CsKS2 (space group Imm2) was studied in DFT (PBEsol), where its shear modulus (Hill average) equals 4.37 GPa, its Young's modulus (Hill average) equals 11.90 GPa, its Poisson's ratio (Hill average) equals 0.360, its longitudinal speed of sound in a polycrystal equals 2.756 km/s and its transverse speed of sound in a polycrystal equals 1.288 km/s.
Within MACE-MPA-0 (machine-learned potential), GeAl2ZrO6 (space group P-3m1) (remark: doubtful: it relaxed to a cell whose proportions differ from the given one's by over 8%) is found to have a shear modulus (Hill average) of 62.13 GPa, a Young's modulus (Hill average) of 164.9 GPa, an elastic constant C11 of 211.1 GPa, an elastic constant C12 of 118.8 GPa, an elastic constant C13 of 131.2 GPa and an elastic constant C33 of 254.3 GPa.
HgZn4STe4 (space group R3m) was studied in DFT (PBEsol), where its shear modulus (Hill average) equals 20.83 GPa, its Young's modulus (Hill average) equals 54.95 GPa, its elastic constant C11 equals 79.65 GPa, its elastic constant C12 equals 35.28 GPa, its elastic constant C13 equals 32.42 GPa and its elastic constant C33 equals 96.41 GPa.
NaLi2TaO4 (space group C2/m) was studied in DFT (PBEsol), where its shear modulus (Hill average) equals 42.11 GPa, its Young's modulus (Hill average) equals 99.98 GPa, its highest zone-centre vibration of the computed cell equals 720.1 cm⁻¹, its Poisson's ratio (Hill average) equals 0.187, its longitudinal speed of sound in a polycrystal equals 4.510 km/s and its transverse speed of sound in a polycrystal equals 2.798 km/s.
Within DFT (PBEsol), Rb2Pd3Se4 (space group Fmmm) is found to have a shear modulus (Hill average) of 8.63 GPa, a Young's modulus (Hill average) of 22.78 GPa, a Poisson's ratio (Hill average) of 0.319, a longitudinal speed of sound in a polycrystal of 2.401 km/s and a transverse speed of sound in a polycrystal of 1.237 km/s.
Within PET-OMat-S (machine-learned potential), LaCoCu2 (space group R3m) is found to have a shear modulus (Hill average) of 25.33 GPa, a Young's modulus (Hill average) of 68.39 GPa, an elastic constant C11 of 136.1 GPa, an elastic constant C12 of 52.62 GPa, an elastic constant C13 of 45.58 GPa and an elastic constant C33 of 123.9 GPa.
Mg4SSeTe2 (space group R3m) was studied in PET-OMat-S (machine-learned potential), where its shear modulus (Hill average) equals 14.53 GPa, its Young's modulus (Hill average) equals 38.81 GPa, its elastic constant C11 equals 61.09 GPa, its elastic constant C12 equals 28.94 GPa, its elastic constant C13 equals 25.02 GPa and its elastic constant C33 equals 74.14 GPa.
Within MACE-MPA-0 (machine-learned potential), Na3TeO4Cl (space group P-43m) is found to have a shear modulus (Hill average) of 6.29 GPa, a Young's modulus (Hill average) of 17.58 GPa, an elastic constant C11 of 42.97 GPa, an elastic constant C12 of 21.66 GPa, an elastic constant C44 of 4.35 GPa and a Poisson's ratio (Hill average) of 0.398.
ZrCuAg2 (space group I4/mmm) was studied in SevenNet-l3i5 (machine-learned potential), where its shear modulus (Hill average) equals 27.49 GPa, its Young's modulus (Hill average) equals 76.42 GPa, its elastic constant C11 equals 137.3 GPa, its elastic constant C12 equals 103.5 GPa, its elastic constant C13 equals 107.0 GPa and its elastic constant C33 equals 132.9 GPa.
Sc4N2O3 (space group C2/m) was studied in DFT (PBEsol), where its shear modulus (Hill average) equals 81.67 GPa, its Young's modulus (Hill average) equals 208.1 GPa, its Poisson's ratio (Hill average) equals 0.274, its longitudinal speed of sound in a polycrystal equals 8.232 km/s and its transverse speed of sound in a polycrystal equals 4.591 km/s.
Ag4PbSiS6 (space group Cm) was studied in MACE-MPA-0 (machine-learned potential), where its shear modulus (Hill average) equals 9.98 GPa, its Young's modulus (Hill average) equals 27.84 GPa, its highest zone-centre vibration of the computed cell equals 468.2 cm⁻¹, its energy of mixing from Ag2PbS3 and Ag2SiS3 in the Cmc21 structure equals -1.159 meV/atom, its Poisson's ratio (Hill average) equals 0.395 and its longitudinal speed of sound in a polycrystal equals 3.416 km/s.
Within MACE-MPA-0 (machine-learned potential), Ba2ZrTiS6 (space group Fm-3m) is found to have a shear modulus (Hill average) of 33.35 GPa, a Young's modulus (Hill average) of 85.07 GPa, an elastic constant C11 of 116.9 GPa, an elastic constant C12 of 36.29 GPa, an elastic constant C44 of 29.39 GPa and a Poisson's ratio (Hill average) of 0.276.
Within PET-MAD-S 1.6+D3(BJ) (machine-learned potential), InAl3Te4 (space group P6_3mc) is found to have a shear modulus (Hill average) of 17.28 GPa, a Young's modulus (Hill average) of 42.62 GPa, an elastic constant C11 of 70.19 GPa, an elastic constant C12 of 19.65 GPa, an elastic constant C13 of 8.16 GPa and an elastic constant C33 of 39.75 GPa.
Within DFT (PBEsol), CdIn2PbO6 (space group R-3) is found to have a shear modulus (Hill average) of 47.40 GPa, a Young's modulus (Hill average) of 125.2 GPa, an elastic constant C11 of 212.3 GPa, an elastic constant C12 of 106.7 GPa, an elastic constant C13 of 65.95 GPa and an elastic constant C33 of 164.7 GPa.
TiRhAs (space group P-62m) was studied in PET-OMat-S (machine-learned potential), where its shear modulus (Hill average) equals 56.83 GPa, its Young's modulus (Hill average) equals 153.8 GPa, its elastic constant C11 equals 254.7 GPa, its elastic constant C12 equals 139.9 GPa, its elastic constant C13 equals 144.9 GPa and its elastic constant C33 equals 213.3 GPa.
MoW2N6 (space group C222) was studied in DFT (PBEsol), where its shear modulus (Hill average) equals 22.11 GPa, its Young's modulus (Hill average) equals 61.95 GPa, its highest zone-centre vibration of the computed cell equals 1172 cm⁻¹, its energy of mixing from WN2 and MoN2 in the P6422 structure equals 2.630 meV/atom, its Poisson's ratio (Hill average) equals 0.401 and its longitudinal speed of sound in a polycrystal equals 5.233 km/s.
Ag2CdSiSSe3 (space group Cm) was studied in SevenNet-0 (machine-learned potential), where its shear modulus (Hill average) equals 9.57 GPa, its Young's modulus (Hill average) equals 26.81 GPa, its Poisson's ratio (Hill average) equals 0.401, its longitudinal speed of sound in a polycrystal equals 3.391 km/s, its transverse speed of sound in a polycrystal equals 1.377 km/s and its elastic Debye temperature equals 157.3 K.
W2Ti2CuAl3 (space group P4mm) was studied in PET-MAD-S 1.6 (machine-learned potential), where its shear modulus (Hill average) equals 70.01 GPa, its Young's modulus (Hill average) equals 182.6 GPa, its elastic constant C11 equals 210.6 GPa, its elastic constant C12 equals 123.4 GPa, its elastic constant C13 equals 125.4 GPa and its elastic constant C33 equals 228.7 GPa.
W2NiB2 (space group Immm) was studied in PET-OMAD-S (machine-learned potential), where its shear modulus (Hill average) equals 192.4 GPa, its Young's modulus (Hill average) equals 479.6 GPa, its Poisson's ratio (Hill average) equals 0.246, its longitudinal speed of sound in a polycrystal equals 6.252 km/s, its transverse speed of sound in a polycrystal equals 3.628 km/s and its elastic Debye temperature equals 553.1 K.
LaTlSe2 (space group P6_3/mmc) was studied in PET-OMAD-S (machine-learned potential), where its shear modulus (Hill average) equals 9.73 GPa, its Young's modulus (Hill average) equals 26.78 GPa, its elastic constant C11 equals 50.39 GPa, its elastic constant C12 equals 41.65 GPa, its elastic constant C13 equals 26.78 GPa and its elastic constant C33 equals 41.83 GPa.
Ti2Ru3Sn (space group P-3m1) was studied in PET-OMat-S (machine-learned potential), where its shear modulus (Hill average) equals 104.2 GPa, its Young's modulus (Hill average) equals 265.7 GPa, its elastic constant C11 equals 333.0 GPa, its elastic constant C12 equals 129.8 GPa, its elastic constant C13 equals 131.5 GPa and its elastic constant C33 equals 319.1 GPa.
Within MACE-MPA-0+D3(BJ) (machine-learned potential), Y2SSeH2 (space group P-3m1) is found to have a shear modulus (Hill average) of 70.41 GPa, a Young's modulus (Hill average) of 170.6 GPa, an elastic constant C11 of 194.1 GPa, an elastic constant C12 of 57.62 GPa, an elastic constant C13 of 48.98 GPa and an elastic constant C33 of 189.0 GPa.
Within PET-OMAD-S (machine-learned potential), VTaGe4 (space group C2/m) is found to have a shear modulus (Hill average) of 97.94 GPa, a Young's modulus (Hill average) of 239.7 GPa, a Poisson's ratio (Hill average) of 0.224, a longitudinal speed of sound in a polycrystal of 5.370 km/s, a transverse speed of sound in a polycrystal of 3.203 km/s and an elastic Debye temperature of 426.6 K.
Within PET-MAD-S 1.6 (machine-learned potential), Al4N3P (space group Pmm2) is found to have a shear modulus (Hill average) of 93.84 GPa, a Young's modulus (Hill average) of 234.6 GPa, a Poisson's ratio (Hill average) of 0.250, a Vickers hardness (empirical estimate) of 14.17 GPa, a longitudinal speed of sound in a polycrystal of 9.637 km/s and a transverse speed of sound in a polycrystal of 5.566 km/s.
TaRuAs (space group F-43m) was studied in PET-OMat-S (machine-learned potential), where its shear modulus (Hill average) equals 46.61 GPa, its Young's modulus (Hill average) equals 128.7 GPa, its elastic constant C11 equals 223.6 GPa, its elastic constant C12 equals 156.8 GPa, its elastic constant C44 equals 58.24 GPa and its Poisson's ratio (Hill average) equals 0.380.
Li3H2F (space group P-3m1) was studied in vdW-DF-cx, where its shear modulus (Hill average) equals 46.59 GPa, its Young's modulus (Hill average) equals 104.4 GPa, its elastic constant C11 equals 110.0 GPa, its elastic constant C12 equals 14.24 GPa and its elastic constant C13 equals 11.58 GPa.
Within PET-OMat-S (machine-learned potential), PbSi4GeC4 (space group Cm) is found to have a shear modulus (Hill average) of 95.06 GPa, a Young's modulus (Hill average) of 232.4 GPa, a Poisson's ratio (Hill average) of 0.222, a longitudinal speed of sound in a polycrystal of 7.063 km/s, a transverse speed of sound in a polycrystal of 4.220 km/s and an elastic Debye temperature of 581.2 K.
Li6OTe2 (space group P-3m1) was studied in PET-OMat-S (machine-learned potential), where its shear modulus (Hill average) equals 15.09 GPa, its Young's modulus (Hill average) equals 39.12 GPa, its elastic constant C11 equals 60.01 GPa, its elastic constant C12 equals 26.47 GPa, its elastic constant C13 equals 18.47 GPa and its elastic constant C33 equals 45.47 GPa.
BaCa3O4 (space group P4/mmm) was studied in SevenNet-l3i5+D3(BJ) (machine-learned potential), where its shear modulus (Hill average) equals 52.84 GPa, its Young's modulus (Hill average) equals 132.6 GPa, its elastic constant C11 equals 165.3 GPa, its elastic constant C12 equals 67.43 GPa, its elastic constant C13 equals 45.15 GPa and its elastic constant C33 equals 166.1 GPa.
TlMgRhI6 (space group P312) was studied in PET-MAD-S 1.6 (machine-learned potential), where its shear modulus (Hill average) equals 6.24 GPa, its Young's modulus (Hill average) equals 16.21 GPa, its elastic constant C11 equals 33.34 GPa, its elastic constant C12 equals 13.80 GPa, its elastic constant C13 equals 9.70 GPa and its elastic constant C33 equals 11.08 GPa.
Within MACE-MPA-0 (machine-learned potential), CdHg2ZnS4 (space group Cm) is found to have a shear modulus (Hill average) of 17.64 GPa, a Young's modulus (Hill average) of 47.59 GPa, a highest zone-centre vibration of the computed cell of 286.7 cm⁻¹, a Poisson's ratio (Hill average) of 0.349, a longitudinal speed of sound in a polycrystal of 3.597 km/s and a transverse speed of sound in a polycrystal of 1.733 km/s.
Within PET-OMat-S (machine-learned potential), BaSr3C8 (space group C2) is found to have a shear modulus (Hill average) of 13.73 GPa, a Young's modulus (Hill average) of 37.34 GPa, a highest zone-centre vibration of the computed cell of 1870 cm⁻¹, an energy of mixing from BaC2 and SrC2 in the C2/c structure of 5.126 meV/atom, a Poisson's ratio (Hill average) of 0.360 and a longitudinal speed of sound in a polycrystal of 4.339 km/s.